Computed values

Formula  Space group  System  Method  Electron work function [eV]
Ni₉Sn  Cmmm  (131) surface plane  r2SCAN  4.5
beta-MoB  Cmcm  (010) surface  r2SCAN  4.6
Hf₂Ni₉Zr  P6₃/mmc  (101̄1) surface plane, no spin  r2SCAN  4.5
V2Al5C5  P63/mmc  (0001) surface  r2SCAN  3.1